Computed values

With SCAN, we obtain for FeTaO4 (#63) a total magnetic moment per atom of 0.83 μ_B/atom. With WC, we obtain for CoFe (#11) a total magnetic moment per atom of 2.14 μ_B/atom. In experiments on CoFe (phase not stated), the saturation moment per atom is 2.4 μB (293 K). With r2SCAN+rVV10, we obtain for the (11-20) surface of Tl2VCS (P-6m2) (3.4 Å film) (remark: doubtful) a total magnetic moment per atom of 0.20 μ_B/atom. With DFT (PBE), we obtain for the (11-20) surface of CuCrS2 (R3m) (3.5 Å film) a total magnetic moment per atom of 0.75 μ_B/atom. Calculations on the (001) surface of MoFe2B4 (Immm) (6.3 Å film) with WC yield a total magnetic moment per atom of 0.48 μ_B/atom. With AM05, we obtain for a slab cut parallel to the (111) plane of CuNi3 (t ≈ 8 Å, outermost Cu atoms replaced with Pt) a total magnetic moment per atom of 0.47 μ_B/atom. With DFT-LDA, we obtain for the (11-20) surface of CoNi (R-3m) (4.9 Å film) a total magnetic moment per atom of 1.21 μ_B/atom. Calculations on rutile VO2 (P42/mnm) with vdW-DF-cx yield a total magnetic moment per atom of 0.33 μ_B/atom. Calculations on a slab cut parallel to the (110) plane of CoPt (approximately 11 Å thick) with DFT (PBEsol) yield a total magnetic moment per atom of 1.15 μ_B/atom. With r2SCAN meta-GGA, we obtain for the (010) surface plane of Li2VO3 (#9) (8.5 Å slab) a total magnetic moment per atom of 0.17 μ_B/atom. Calculations on the (110) surface of FePtNi2 (Pmmm) (8.4 Å film) with r2SCAN meta-GGA yield a total magnetic moment per atom of 1.23 μ_B/atom. Calculations on MnFeNi2 (#119) with DFT (PBE) yield a total magnetic moment per atom of 1.84 μ_B/atom.